| Formula | Case | Theory | Remark | Intrinsic activation energy of the surface step, from the adsorbed reactant [eV] | Transition-state energy referenced to the vapor-phase reactant [eV] | ΔΔE_TS (covered − clean, each vs. gas phase) [eV] |
|---|---|---|---|---|---|---|
| reaction Mo((CH₃)₃CN)2(N(CH₃)₂)2* → Mo((CH₃)₃CN)2(N(CH₃)₂)* + N(CH₃)₂* on Mo(110) precovered with 14.3 Al per nm² | 1.75 nm² cell | rev-vdW-DF2 | this method missed its lab check on clean surfaces' barriers | 0.21 | -1.86 | 2.10 |